First-principles data

r²SCAN run on amorphous form of InGaZnO4, In atom (bonded to 5 O; to 6 O without the defect; 3.77 Å from the defect) at interstitial H (charge -1; as H on metal; nearest metals Zn at 1.6 Å, Ga at 1.8 Å, Ga at 2.7 Å, In at 3.1 Å and Ga at 3.3 Å) (remark: such values missed their lab check, which had only other elements; a learned potential made the glass; usually not the lowest form at this charge) finished: nuclear quadrupole interaction constant C_Q(¹¹⁵In) = 165 MHz, ηQ = 0.43
DD-PBE0 on HSE06 geometries run on diamond cubic silicon, Ag on a lattice site, charge 0, spin 1/2, about Cs symmetry, nucleus: Si with 4 Si at 2.35 to 2.36 Å, 3.78 Å from the atom with the most spin, mean of 4 alike (remark: not the lowest state that a search found; not HSE06's ground state; may be spin-contaminated; sensitive to the k-mesh; rough, as it's sensitive to the k-mesh; the isotropic part lacks core polarization) finished: Fermi-contact hyperfine coupling a for silicon-29 = -18.9 MHz, ²⁹Si anisotropic hyperfine parameter b (with A∥ = a + 2b) = -4.28 MHz
r2SCAN+rVV10//rev-vdW-DF2 run on CH3C(CH2)(CH3)N* on Si-terminated t-WSi2(112) (remark: the same calculation in rev-vdW-DF2 missed its lab check) finished: ΔEf (vs. CH4(g), NH3(g), H2(g)) = 2.11 eV
transition-state theory on optB88-vdW//r2SCAN+rVV10 run on amorphous Si3N4 with 4.3 NH2 and 4.3 NH per 100 Å² of surface, reaction [C5H7O2]* + Hf(MeCp)2Me2 → Me* + [C5H7O2]Hf(MeCp)2Me (Hf(MeCp)2Me2 = dimethylbis(methylcyclopentadienyl)hafnium) at a full inhibitor layer of acetylacetone (enol) (bound by Hacac + NH2* → C5H7O2* + NH3; 3.4 per nm²), less one molecule per cell,, 1.16 nm² cell, gas at 10 Pa (remark: not checked against measurements; from a constrained structure, not a true saddle; its edge-sharing tetrahedra may be unusually reactive; one patch of a glass that a learned potential made; the slab has a lower form; with estimated vibrations) finished: log10[k(250 °C)/s⁻¹] for the adsorbed precursor state reacting = -28.0
LDA run on wurtzite AlN with Ga on 4.17% of the cation sites and Y on 4.17% of the cation sites, stress-free, one quasi-random Al44Ga2Y2N48 cell, single domain (remark: not checked against measurements) finished: elastic stiffness coefficient c11 (Voigt notation) = 368 GPa, elastic stiffness coefficient c12 (Voigt notation) = 144 GPa, elastic stiffness coefficient c13 (Voigt notation) = 117 GPa, elastic stiffness coefficient c33 (Voigt notation) = 345 GPa, elastic stiffness coefficient c44 (Voigt notation) = 107 GPa
RPBE run on Rh lattice self-diffusion (remark: the same calculation in r2SCAN missed its lab check) finished: migration barrier of the Rh vacancy = 1.74 eV, migration barrier of the Rh self-interstitial = 0.19 eV
harmonic transition-state theory on RPBE//rev-vdW-DF2 run on the reaction Ru(CH2CHCHCH2)(PhEt)* → Ru(cyclo[C(CH2CH2)CHCHCHCHCH])(CH2CHCHCH2)* + H* on Ru(10-15), PhEt: ethylbenzene (remark: a bond is so stretched that an adsorbate may be little more than its pieces; DFT didn't follow the whole path; further bonds break past the saddle) finished: lg(k_rev/s⁻¹) at 300 °C, site-normalised, unit coverages = -6.0
DD-RSH-CAM run on α-aluminum oxide (R-3c), interstitial Ni atom (remark: a lower state may be missing; less sure for a partly filled d or f shell; the host's gap may be too wide; this method missed its lab check) finished: (3+/2+) CTL above the VBM = 0.82 eV, (3+/2+) CTL below the CBM = 9.16 eV, (2+/+) CTL above the VBM = 6.75 eV, (2+/+) CTL below the CBM = 3.23 eV, (+/2-) CTL above the VBM = 8.87 eV, (+/2-) CTL below the CBM = 1.11 eV